Computed values

Si(100)-2×1 fully covered by F-Si-Si-F dimers, recoil ejection of F from the surface, primary knock-on atom F in the topmost position, 1 F–Si bond to the slab, directed along the normal toward vacuum, 1.18 nm² cell, 0 K
functional: r2SCAN molecular dynamics
remark: not checked against measurements
estimated kinetic energy remaining in the outward motion of F once free of the surface, given a recoil of 6.914 eV: 0.19 eV
estimated kinetic energy remaining in the outward motion of F once free of the surface, given a recoil of 8.305 eV: 1.87 eV